Ni2BeSi2 (space group No. 156) by r²SCAN -> heat of formation -0.42 eV per atom